| Crystal | Symmetry | Case | Theory | Remark | Result |
|---|---|---|---|---|---|
| Cu2HgSnS3Te | Cm | +1.8% shear strain between [001] and [010] | hybrid DFT (HSE06) | doubtful | calculated electronic band gap 0.53 eV |
| tetragonal carbon disulphide | P4_2/mnm | (001) in-plane biaxial strain of +0.75% | rVV10 | - | E(ε) − E(0) 0.019 meV atom⁻¹; average in-plane stress (tensile positive) 0.058 GPa |
| MnFeCu2Te4 | P-42m | - | DFT (PBEsol) | - | electronic density of states near the Fermi level (within about 0.4 eV) 0.601 states/eV per atom; largest on-site spin moment 3.203 Bohr magnetons |
| cubic AuGeSb | F-43m | under uniaxial strain of +1% in the [110] direction | DFT (r2SCAN) | - | electronic density of states near the Fermi level (within about 0.2 eV) 0.252 states/eV per atom; ⟨vF⟩ 7.662 10⁵ m/s; E(ε) − E(0) 0.208 meV atom⁻¹; uniaxial tensile stress (negative in compression) 0.339 GPa |
| Ba4SrO5 | I4/m | - | rigid-ion Morse (force field) | - | average volume per atom 20.0 Å³/atom |
| orthorhombic Ga2Sr2O5 | Immm | - | DFT (PBEsol) | - | effective mass of electrons 0.45 mₑ |
| rhombohedral GaAlAu2O4 | R-3m | - | rev-vdW-DF2 | doubtful: it includes the strain energy of another functional's geometry | E_f -1.69 eV/atom |
| tetragonal Tl2PBi | I-42d | - | r²SCAN+rVV10 | doubtful: it includes the strain energy of another functional's geometry | E_f 0.22 eV/atom |
| triclinic C12H8N2Te4 | P-1 | - | optB88-vdW | - | electronic density of states near the Fermi level (within about 0.4 eV) 0.100 states/eV per atom |
| rock-salt strontia | Fm-3m | - | DFT (r2SCAN) | - | reciprocal of the direction-averaged inverse hole effective mass 0.884 mₑ |
| Ca2RuSbO6 | C2/m | on the lattice of Ca2RuBiO6 | MS-PBEl | - | largest on-site spin moment 0.824 Bohr magnetons |
| monoclinic C2H9N4O4P | Cc | at p = 2 GPa | r²SCAN+D3(BJ) | doubtful | effective mass of electrons 3.83 mₑ |